Simulation summary

crystal, symmetry, theory, electron effective mass [m0]
HfPdS4, P2/m, LAK, 0.47
CsRbSnF₆, "P3m1, no. 156", LAK, 0.61
GaBN₂, "Pmm2, no. 25", TPSS, 0.45
Cs2HgBr4, P21, PBEsol, 0.46